Task: estimate the r2SCAN0 result for Al2CuAgO4 [P-6m2, hexagonal] (under biaxial strain of +1% in the (0001) plane).
Answer: calculated band gap 3.4 eV

Q: What does HSE06+D3 give for Hf2S3Se [Pm, monoclinic] (under biaxial strain of -2.25% in the (100) plane)?
A: The calculated band gap is 1.2 eV.

Q: What does r²SCAN give for TiW3CN3 [P4mm, tetragonal] (with the lattice vectors of Hf3TiCN3)?
A: The calculated band gap is 0.0 eV.

Task: estimate the HSE result for Pt2FeTi [Fmmm, orthorhombic].
Answer: calculated band gap 0.0 eV

Task: estimate the r2SCAN+SOC result for HgAg2GeSe3Te [Cm, monoclinic] (at a pressure of 2 GPa).
Answer: calculated band gap 0.0 eV

Q: What does HSE give for La4O4TeS [Cmmm] (-0.8% biaxial strain in the (100) plane)?
A: The calculated band gap is 3.3 eV.

Task: estimate the HSE result for WN [P-62m, hexagonal] (with the lattice vectors of TaN).
Answer: calculated band gap 0.0 eV

Q: What does HSE03+SOC give for Ta2MoN3 [P-62c]?
A: The calculated band gap is 0.0 eV.

When Si0.8C0.2 (alloy, amorphous) is measured, the band gap is 2.0 eV (film, plasma-deposited from SiH4 and C2H4).
Task: estimate the r²SCAN result for CSi4 [I-4m2].
Answer: calculated band gap 0.0 eV

Task: estimate the HSE result for MgHg2Se3 [Cmc21].
Answer: calculated band gap 1.1 eV

Task: estimate the optB88-vdW result for GaIn2YN4 [Pmm2, orthorhombic].
Answer: calculated band gap 0.8 eV

Q: What does mBEEF give for Pb5Ge3Si2 [R3m, rhombohedral]?
A: The calculated band gap is 0.0 eV.

Q: What does SCAN give for Pd3Zr [Pm-3m, cubic]?
A: The calculated band gap is 0.0 eV.

Q: What does HSE give for CaZn2Ge2 [C2/m] (on the lattice of SrZn2Ge2)?
A: The calculated band gap is 0.0 eV.

Task: estimate the HSE result for Au2RhY [P4/mmm, tetragonal].
Answer: calculated band gap 0.0 eV

Q: What does HISS give for PtPd2MnO6 [Cmmm, orthorhombic] (remark: doubtful)?
A: The calculated band gap is 0.5 eV.